Calculated properties

When an H atom (of a hydroxyl; nearest O at 0.974 and 2.02 Å; its O has Zn at 2.10 Å (which has 4 O), In at 2.17 Å (5 O), In at 2.65 Å (6 O)) at interstitial H (charge +1; as a hydroxyl; nearest metals Ga at 2.4 Å, Zn at 2.5 Å, In at 2.6 Å, In at 3.1 Å and Zn at 3.1 Å) in amorphous InGaZnO4 cooled from the melt at 3 K/ps is calculated with HSE06 on r²SCAN geometries (remark: such values missed their lab check, which had only other elements; a learned potential made the glass), the quadrupole coupling C_Q of ²H is 0.275 MHz and the field-gradient asymmetry η is 0.02.

We ran HSE06 on r²SCAN geometries on an H atom (neighbours In at 1.82 Å (which has 5 O), Zn at 1.90 Å (4 O); nearest O at 2.47 and 2.59 Å) at interstitial H (charge -1; as H on metal; nearest metals In at 1.8 Å, Zn at 1.9 Å, Zn at 2.5 Å, Zn at 3.0 Å and Zn at 3.0 Å) in amorphous oxide with a metal composition of In:Ga:Zn = 1:3:6 (remark: such values missed their lab check, which had only other elements; a learned potential made the glass; usually not the lowest form at this charge) and found that its quadrupole coupling C_Q of ²H is 0.053 MHz and its field-gradient asymmetry η is 0.14.

We ran HSE06 on r²SCAN geometries on an H atom (neighbours Ga at 1.55 Å (which has 3 O); nearest O at 2.52 and 2.59 Å) at an O vacancy with one H 2.3 Å away (charge -1; as H on metal; the missing O was bonded to 1 In and 2 Ga; the metals nearest to the vacant site are Ga at 1.7 Å, In at 1.7 Å, Ga at 2.2 Å, Zn at 3.2 Å and In at 3.2 Å) in amorphous In-Ga-Zn oxide (In:Ga:Zn = 2:1:1) (remark: such values missed their lab check, which had only other elements; a learned potential made the glass; it may ionize in a larger cell; metals trap two of the electrons, and in HSE06 such forms are almost never as stable as charge +1) and found that its quadrupole coupling C_Q of ²H is 0.082 MHz and its field-gradient asymmetry η is 0.06.

We ran HSE06 on r²SCAN geometries on an H atom (neighbours In at 1.72 Å (which has 5 O); nearest O at 2.59 and 2.60 Å) at interstitial H (charge -1; as H on metal; nearest metals In at 1.7 Å, In at 3.0 Å, Ga at 3.1 Å, Ga at 3.3 Å and Ga at 3.6 Å) in amorphous oxide with a metal composition of In:Ga:Zn = 2:3:1 (remark: such values missed their lab check, which had only other elements; a learned potential made the glass; usually not the lowest form at this charge) and found that its quadrupole coupling C_Q of ²H is 0.061 MHz and its field-gradient asymmetry η is 0.09.

We ran DFT (r2SCAN) on an H atom (neighbours Ga at 1.53 Å (which has 3 O); nearest O at 2.60 and 2.65 Å) at interstitial H (charge -1; as H on metal; nearest metals Ga at 1.5 Å, Zn at 2.3 Å, Ga at 3.1 Å, Ga at 3.2 Å and Ga at 3.2 Å) in amorphous oxide with a metal composition of In:Ga:Zn = 1:2:1 (remark: such values missed their lab check, which had only other elements; a learned potential made the glass; usually not the lowest form at this charge) and found that its quadrupole coupling C_Q of ²H is 0.081 MHz and its field-gradient asymmetry η is 0.13.

We ran LAK on r²SCAN geometries on an H atom (of a hydroxyl; nearest O at 0.968 and 1.93 Å; its O has Zn at 1.98 Å (which has 4 O), Zn at 2.01 Å (5 O), Zn at 2.14 Å (5 O)) at interstitial H (charge -1; as a hydroxyl; nearest metals Zn at 2.2 Å, Zn at 2.3 Å, Zn at 2.4 Å, Zn at 2.4 Å and Zn at 2.5 Å) in amorphous In-Zn-O with In:Zn = 1:5 (remark: such values missed their lab check, which had only other elements; a learned potential made the glass; metals trap two of the electrons, and in HSE06 such forms are almost never as stable as charge +1; includes a lasting rearrangement of the glass) and found that its quadrupole coupling C_Q of ²H is 0.279 MHz and its field-gradient asymmetry η is 0.03.

We ran HSE06 on r²SCAN geometries on an H atom (of a hydroxyl; nearest O at 0.983 and 1.81 Å; its O has Ga at 1.87 Å (which has 4 O), Ga at 1.98 Å (5 O)) at interstitial H (charge +1; as a hydroxyl; nearest metals Ga at 2.4 Å, Ga at 2.5 Å, Ga at 2.8 Å, Ga at 3.0 Å and Ga at 3.1 Å) in amorphous Ga2O3 (a-Ga2O3) (remark: such values missed their lab check, which had only other elements; a learned potential made the glass; includes a lasting rearrangement of the glass) and found that its quadrupole coupling C_Q of ²H is 0.238 MHz and its field-gradient asymmetry η is 0.07.

We ran DFT (r2SCAN) on an H atom (of a hydroxyl; nearest O at 0.968 and 2.42 Å; its O has Zn at 1.98 Å (which has 4 O), In at 2.24 Å (6 O), In at 2.39 Å (6 O)) at interstitial H (charge -1; as a hydroxyl; nearest metals Zn at 2.4 Å, In at 2.6 Å, In at 2.7 Å, Ga at 2.9 Å and Zn at 2.9 Å) in amorphous oxide with a metal composition of In:Ga:Zn = 1:1:2 (remark: such values missed their lab check, which had only other elements; a learned potential made the glass; it may ionize in a larger cell; metals trap two of the electrons, and in HSE06 such forms are almost never as stable as charge +1; includes a lasting rearrangement of the glass) and found that its quadrupole coupling C_Q of ²H is 0.296 MHz and its field-gradient asymmetry η is 0.02.